Formula & Case & Functional & Remark & CQ(⁷⁵As) [MHz] & Spin density integrated over the atom's Voronoi cell [electrons] \\
\hline
gallium arsenide & S at the As position next to a Ga vacancy defect, charge 0, spin 1, about Cs symmetry, nucleus: As with 3 Ga at 2.44 to 2.46 Å, with the most spin, mean of 2 alike & r²SCAN on HSE06 geometries & the ground state is unsure & 54.7 & 0.394 \\